Calculated properties

At the r2SCAN+rVV10 level, a slab model of the orthorhombic Pca21 ZrO$_2$ (001) surface (free-standing, 6 cation layers) (polarization along c, 1 Cl⁻ adsorbed on the positive surface and 1 H⁺ on the negative surface per 27 Å² cell) (remark: not checked against measurements) shows a ⟨d$_M$–O⟩ for μ_2-O at the negative polar surface of 2.01 Å, an average partial charge (Bader) of O with cation coordination number 2 at the negative polar surface of -1.24 e, a ⟨d$_M$–O⟩ for μ_3-O at the negative polar surface of 2.18 Å, an average partial charge (Bader) of O with cation coordination number 3 at the negative polar surface of -1.35 e, a ⟨d(M–OH)⟩ for μ_2-OH on the P− face of 2.19 Å and a ⟨q$_{Bader}$⟩ for OH coordinated by 2 cations on the negative polar face of -0.69 e.
At the DFT-r2SCAN level, an excess Ru atom in non-crystalline Si$_2$N$_2$O (for q = +3, averaged over cells with only the lowest-energy site of each counted) (remark: a learned potential made the glass; the guest binds to a flaw of the glass in some cells) shows a QTAIM charge of Ru of 1.14 e and a spin moment of the whole cell (N↑ − N↓) of 1.7 Bohr magnetons.
According to RPBE//rev-vdW-DF2, Cl atom transfer from adsorbed AlClI to the Al-terminated Al$_3$Ti(110) surface, leaving AlI* (remark: this method puts whole depositions too far uphill) has an energy change of the surface reaction, each species adsorbed on its own of 0.29 eV.
At the r2SCAN-D4//PBE0-D3(BJ) level, the gas-phase reaction Sc(iBu)3 → Sc(iBu)2 + iBu (remark: not checked against measurements) shows a bond dissociation energy at 298 K (as an enthalpy) of 279.3 kJ mol⁻¹.
According to rev-vdW-DF2, CH$_2$C(CH)CH$_2$* → CH$_2$C(C)CH$_2$* + H* on the Mo/N-terminated β-Mo$_2$N(001) surface (remark: not checked against measurements; the program warned about an electronic state) has an energy change of the surface reaction, each species adsorbed on its own of -0.18 eV.
At the transition-state theory on optB88-vdW//r2SCAN+rVV10 level, the reaction BuSH → SBu* + H* (by S-H scission, opening one of the surface's Si-O bonds; BuSH = butanethiol) on a-SiO$_2$ with a surface OH coverage of 4.1 per nm² (cell footprint 1.45 nm², gas pressure set to 10 Pa) (remark: r2SCAN+rVV10 missed its lab check on sticking probabilities; a lower path may exist; one patch of a glass that a learned potential made; the product can fall back, so it assumes a further step that takes 1 s; the slab has a lower form; with estimated vibrations) shows a log10 of the net rate per site in s⁻¹ at 150 °C, for this reaction in the absence of competing ones of -9.7, a log10 of the net rate per site in s⁻¹ at 250 °C, for this reaction in the absence of competing ones of -10.5, a log10 of the net rate per site in s⁻¹ at 350 °C, for this reaction in the absence of competing ones of -11.2 and a log10 of the net rate per site in s⁻¹ at 450 °C, for this reaction in the absence of competing ones of -11.6.
At the HSE06 on r2SCAN geometries level, an In atom (bonded to 6 O; 2.56 Å from the defect) at interstitial H (charge +1; as a hydroxyl; nearest metals Ga at 2.3 Å, In at 2.6 Å, In at 2.8 Å, In at 3.0 Å and In at 3.0 Å) in amorphous In-Ga mixed oxide with a molar In-to-Ga ratio of 3:1 (remark: such values missed their lab check, which had only other elements; a learned potential made the glass) shows a ¹¹⁵In nuclear quadrupole coupling constant (C_Q) of -198 MHz.
According to transition-state theory on rev-vdW-DF2//r2SCAN+rVV10, the reaction [C4H10O3P]H* + MoO2Cl2 → [C4H10O3P]MoOCl2(OH)* at a full inhibitor layer of butylphosphonic acid (bound by BuPO3H2 → PC4H10O3* + ½ H2; 5.7 per nm²) on bare Ru(0001) surface (cell footprint 1.57 nm², gas pressure set to 10 Pa) (remark: not checked against measurements; a chelated product may be lower; a product has no bond to the surface, and might desorb; an inhibitor lifts off the surface, over an unknown barrier; an unconfirmed saddle; its electronic state is in doubt; the adsorbed precursor is ionized, so this holds only at about one per cell; the product can fall back, so it assumes a further step that takes 1 s; the reference layer relaxed to a lower form; with estimated vibrations) has a log10 of the net rate per site in s⁻¹ at 250 °C, for this reaction in the absence of competing ones of -14.7, a log10 of the net rate per site in s⁻¹ at 400 °C, for this reaction in the absence of competing ones of -14.4 and a log10 of the net rate per site in s⁻¹ at 550 °C, for this reaction in the absence of competing ones of -14.3.
At the DD-RSH-CAM level, Ta on Hf's site in HfZrO4 [P-1] (an ordered alloy) (remark: spin-orbit coupling matters here, and is left out; less sure for a partly filled d or f shell; this method missed its lab check) shows a transition level ε(0/+1) measured from the VBM of 5.21 eV, a donor ionization energy (0/+1) of 1.31 eV, an acceptor ionization energy (-1/0) of 5.75 eV and a transition level ε(-1/0) measured down from the CBM of 0.76 eV.
At the r2SCAN+rVV10 level, a neutral Pb atom on Si's site in clean Si(001)-(2×1) (2.36 nm² simulation cell) (remark: this method missed its lab check) shows a segregation energy from layer 9 to layer 6, negative if favorable of -0.03 eV.
According to binary-encounter-Bethe (BEB) theory on Hartree-Fock orbitals with an ωB97M-V threshold, gaseous BMe(NMe3) (name: methyl(trimethylamine)boron) (remark: not checked against measurements) has a k$_{iz}$ (Maxwellian, T$_e$ = 2 eV) of 2.6e-15 m³/s, a k$_{iz}$ (Maxwellian, T$_e$ = 3 eV) of 9.9e-15 m³/s, a k$_{iz}$ (Maxwellian, T$_e$ = 5 eV) of 3.6e-14 m³/s and a k$_{iz}$ (Maxwellian, T$_e$ = 10 eV) of 1.4e-13 m³/s.
According to HSE06 (relaxed in HSE06) + transition-state theory with r2SCAN prefactors, interstitial H in amorphous In-Ga-Zn-O with an In:Ga:Zn atomic ratio of 5:1:6 (162-atom supercell, sample 6) (remark: a learned potential made the glass; the activation energy is too high, to judge by measurements) has an E$_a$(D) of the defect (q = +1, 100–400 °C) of 1.09 eV and a log10 of the frequency factor D$_0$ for diffusion in cm²/s, charge +1, 100–400 °C of -1.0.